DFT results

tetragonal CaZn<sub>3</sub>Au<sub>4</sub> (space group P4/mmm, #123) by HSE → formation energy -0.33 eV per atom
orthorhombic Ga<sub>4</sub>As<sub>3</sub>Bi (space group Amm2, #38) by GGA-PBEsol → formation energy -0.17 eV per atom
monoclinic Cs<sub>2</sub>NiPdCoS<sub>4</sub> (space group C2/m, #12) by r²SCAN → formation energy -0.89 eV per atom
Rb6Te2SeS (space group P3) by r²SCAN+SOC → formation energy -1.18 eV per atom
tetragonal Hf<sub>2</sub>NbC<sub>2</sub>N (space group I4mm, #107) by GGA-PBEsol → formation energy -1.19 eV per atom
monoclinic ordered CdBr<sub>0.75</sub>Cl<sub>1.25</sub> (space group Pm, #6) by HSE06+D3(BJ) → formation energy -1.26 eV per atom
orthorhombic Cd<sub>3</sub>HgSSeTe<sub>2</sub> (space group Amm2, #38) by SCAN (remark: doubtful: it includes the strain energy of another functional's geometry) → formation energy -0.46 eV per atom
cubic KBa<sub>2</sub>ReO<sub>6</sub> (space group Fm-3m, #225) by DFT-LDA (remark: doubtful: it includes the strain energy of another functional's geometry) → formation energy -2.54 eV per atom
TiMnGa (space group I4mm) by RPA@r²SCAN (remark: doubtful: it includes the strain energy of another functional's geometry) → formation energy -0.37 eV per atom
orthorhombic Rh<sub>2</sub>CuAl<sub>3</sub> (space group Cmmm, #65) by PET-OMat-S (machine-learned potential) → formation energy -0.78 eV per atom
ZnAc2O4 (space group I4/mmm) by SCAN (remark: doubtful: it includes the strain energy of another functional's geometry) → formation energy -3.07 eV per atom
cubic Sr<sub>3</sub>ZnN (space group Pm-3m, #221) by PBEsol+D3(BJ) (remark: doubtful: it includes the strain energy of another functional's geometry) → formation energy -0.37 eV per atom
AuGeAs (space group P3m1) by HSE → formation energy 0.16 eV per atom
orthorhombic La<sub>3</sub>P<sub>2</sub>Te (space group Immm, #71) by HSE → formation energy -1.84 eV per atom
tetragonal TiAl (space group P4/mmm, #123) by OFR2 → formation energy -0.11 eV per atom [experiment: TiAl (δ): formation enthalpy = -73.9 kJ/mol]
tetragonal AuNi<sub>2</sub>Zn (space group I-4m2, #119) by MACE-MPA-0 (machine-learned potential) → formation energy -0.08 eV per atom